Calculated properties

Formula  Case  Functional  Remark  Energy with respect to surface-adsorbed N [eV]
Si-terminated hexagonal MoSi2(10-11) with subsurface interstitial N  9.8 N/nm² adlayer (7 per cell), weakest-bound atom placed in its most stable position at most 2.15 Å beneath the surface, all others adsorbed  BEEF-vdW on rescaled rev-vdW-DF2 geometries  the same calculation in rev-vdW-DF2 missed its lab check on pure metals; the layer reconstructs the surface, and other reconstructions may be lower; a whole plane shifted sideways, so it may depend on the slab's size  -0.08